CaYNiGa2Si in I-4m2, (001) facet, no spin by r2SCAN → work function φ 2.29 eV
Hf2CuB3 in P-3m1 by r2SCAN → cell volume per atom 11.5 Å^3/atom
ordered inverse spinel Mg2MnO4, (110) facet, slab: large by the study of adsorption in HSE06+D4 (starting from r2SCAN's structures) → energy of adsorption of CO from the D4-corrected HSE06 hybrid functional -0.39 eV
RbGaGe4Se10 in I-4 by r2SCAN+rVV10 → crystallographic density D_x 3.59 g/cc, energy relative to competing phases 48 meV per atom, cohesion energy 3.41 eV atom⁻¹
ZnBe3Se4 in Amm2 by HSE06 → calculated smallest direct gap 3.33 eV
KFeAs2O7 in P21/c by r2SCAN+U → cell volume per atom 14.6 Å^3/atom
Mg7AlO7 in P4/mmm by r2SCAN → net spin moment 0.00 μB per atom
KBa4O4 in I4/m by r2SCAN (remark: with most of the surface rearranged) → average surface energy of the equilibrium crystal shape 0.33 J/m², relative area of the most exposed facet family in the Wulff construction 37 %, equilibrium crystal shape (ECS) flatness 1, elongation of the equilibrium crystal shape 1.12, Wulff crystal sphericity 0.89, formation energy ΔE_f for a 5 nm crystallite -2.289 eV atom⁻¹
Ta2FeCoSiSb in Pmn21, (010) facet, no spin by r2SCAN+rVV10 → specific surface energy 2.37 J/m²
Cu15AuB16S32 in P-4 by r2SCANh → net spin moment 0.00 μB per atom
spinel ZnGa2O4 in Fd-3m by r2SCAN → crystallographic density D_x 6.18 g/cc, energy relative to competing phases -54 meV per atom, cohesion energy 4.66 eV atom⁻¹; vs expt.: density 6.08 g/cm³ (spinel, X-ray density)
Ba2ScSbO3 in P4/nmm, (001) facet by r2SCAN+rVV10 → work function φ 1.01 eV